Computed values

Q: What does r2SCAN give for a (100)-oriented surface of tetragonal AuPtRhTi (I-4m2) (slab thickness = 11.9 Å)?
A: The surface formation energy is 2.15 J/m².

Q: What does HSE06 give for a (010)-oriented surface of monoclinic CdMg2Se3 (Cc) (slab thickness = 19.0 Å)?
A: The EA is 3.74 eV.

Task: estimate the r2SCAN+SOC result for tetragonal P2Ru2Sc (I4/mmm).
Answer: DOS within ~0.4 eV of EF 0.361 states/eV per atom

Q: What does r2SCAN+SOC give for rhombohedral Ir3Sc4 (R-3m)?
A: The E_f is -1.00 eV/atom.

Task: estimate the r2SCAN result for a (110)-oriented surface of tetragonal GaHf2Nb (P4/mmm) (slab thickness = 9.7 Å).
Answer: average nearest-neighbor distance ⟨dNN⟩ 2.865 Å, vertical distance between the film's topmost and bottommost nuclei 7.588 Å and minimum nearest-neighbour distance 2.838 Å

Q: What does PBEsol give for a neutral Pt vacancy in PtAuGa2 (P-3m1) (36-atom cell)?
A: The DOS within ~0.4 eV of EF is 0.370 states/eV per atom.

Q: What does HSE06 give for triclinic BaSiTe3 (P-1)?
A: The CBM effective mass is 0.75 m₀.

Task: estimate the HSE03 result for a neutral Sn vacancy in tetragonal PPt5Sn (P4/mmm) (28-atom host supercell).
Answer: DOS within ~0.4 eV of EF 0.203 states/eV per atom

Q: What does r2SCAN give for the (110) surface of Zr5Fe4Rh (P4/mmm) (8.9 Å film)?
A: The average nearest-neighbor distance ⟨dNN⟩ is 2.695 Å, the vertical distance between the film's topmost and bottommost nuclei is 6.999 Å and the minimum nearest-neighbour distance is 2.638 Å.

Task: estimate the PBEsol result for a (010) film of WSi2C3 (about 14 Å thick (on the ordered crystal's own axes), with Ge for the outermost C).
Answer: WF 4.49 eV

Q: What does PBEsol give for a (10-11)-oriented surface of rhombohedral AgRu2Y4 (R-3m) (slab thickness = 8.2 Å)?
A: The DOS within ~0.2 eV of EF is 0.919 states/eV per atom.

Task: estimate the vdW-DF2 result for a neutral Na vacancy in rhombohedral NaO6Sr3Ta (R-3c) (44-atom host supercell).
Answer: total magnetization of the cell 1 Bohr magnetons and maximum local spin moment 0.124 Bohr magnetons

Task: estimate the r2SCAN result for the (10-10) surface of CoPtF6 (R-3) (7.2 Å film).
Answer: maximum local spin moment 2.946 Bohr magnetons

Task: estimate the HISS result for the (101) surface of Ti6CSb2 (Fm-3m) (14.3 Å film).
Answer: theoretical band gap 0.00 eV

Q: What does PBEsol give for a neutral S vacancy (site 2 of 2) in monoclinic Pb7S3Se4 (C2/m) (42-atom host supercell)?
A: The theoretical electronic gap between occupied and empty levels is 0.115 eV.

Q: What does r2SCAN give for Y replacing Zr (11-fold site) in orthorhombic SnZr4 (Imma) (6.25% Y doping)?
A: The DOS within ~0.4 eV of EF is 1.058 states/eV per atom.

Q: What does PET-MAD-S 1.6 (machine-learned potential) give for neutral antisite W on the Se sublattice (next to 3 W) in hexagonal Se4TaW (P-6m2) (24-atom supercell, referenced to the pure elements) (remark: doubtful: it includes the strain energy of another functional's geometry)?
A: The ΔEf is 4.90 eV.

Task: estimate the WC result for B substituting for C (site 1 of 2) in Ti4C3As (P63/mmc) (16.7% B).
Answer: DOS within ~0.4 eV of EF 0.374 states/eV per atom

Q: What does r2SCAN give for a (010)-oriented surface of monoclinic PSc3Te (P21/m) (slab thickness = 7.8 Å)?
A: The theoretical band gap is 0.00 eV.

Task: estimate the HSE06 result for a (11-20)-oriented surface of trigonal LaSr2Te3 (P-3m1) (slab thickness = 9.2 Å) (remark: doubtful: it includes the strain energy of another functional's geometry).
Answer: surface formation energy 0.64 J/m²

Q: What does LDA give for orthorhombic CdCs4F8Fe (Cmmm)?
A: The total magnetic moment per atom is 0.29 μ_B/atom.

Task: estimate the r2SCAN result for a neutral H vacancy (site 2 of 2) in Mg2CoH5 (P4/nmm) (32-atom cell).
Answer: total magnetization of the cell 0.999 Bohr magnetons and maximum local spin moment 0.506 Bohr magnetons

Task: estimate the r2SCAN+SOC result for neutral antisite Ag on the Sc sublattice in trigonal Ag4Ge2Sc3 (P31m) (27-atom supercell, referenced to the pure elements) (remark: doubtful: it includes the strain energy of another functional's geometry).
Answer: ΔEf 2.51 eV

Task: estimate the MS-PBEl result for a (001)-oriented surface of cubic BiPtSe (P213) (slab thickness = 9.7 Å) (remark: doubtful: it includes the strain energy of another functional's geometry).
Answer: surface formation energy 0.42 J/m²